ZrFe₄Si₂ in P4₂/mnm by DFT (PBEsol) -> density ρ 7.12 g cm⁻³, ΔE vs. competing phases 17 meV/atom, Fermi-level density of states 0.53 per eV per atom [measured: density = 6.63 g/cm³]
cubic silver phosphate by r2SCAN+rVV10 -> density ρ 6.49 g cm⁻³, atomization energy per atom 4.30 eV atom⁻¹ [measured: density = 6.37 g/cm³]
Mg₄ScPS₄ in I4/m by DFT (r2SCAN) -> density ρ 2.77 g cm⁻³, ΔE vs. competing phases 62 meV/atom, atomization energy per atom 4.23 eV atom⁻¹
ordered Mg₀.₅Cd₀.₅Se in I4̄2d by r2SCAN+rVV10 -> density ρ 4.51 g cm⁻³, atomization energy per atom 3.22 eV atom⁻¹
LiMn₂Pd₃ in Pmma by DFT (r2SCAN) -> density ρ 8.42 g cm⁻³, ΔE vs. competing phases -1 meV/atom, atomization energy per atom 3.89 eV atom⁻¹, Fermi-level density of states 0.19 per eV per atom
HfTi5N4 in C2/m by DFT (r2SCAN) -> density ρ 6.68 g cm⁻³, ΔE vs. competing phases 78 meV/atom, atomization energy per atom 6.49 eV atom⁻¹, Fermi-level density of states 0.51 per eV per atom
Fe2Pd6B in Fm-3m by DFT (r2SCAN) -> density ρ 10.06 g cm⁻³, ΔE vs. competing phases 34 meV/atom, atomization energy per atom 4.63 eV atom⁻¹, Fermi-level density of states 0.29 per eV per atom
ordered Cs₀.₅Rb₀.₅Au in Fm3̄m by DFT (r2SCAN) -> density ρ 6.89 g cm⁻³, ΔE vs. competing phases 19 meV/atom, atomization energy per atom 2.39 eV atom⁻¹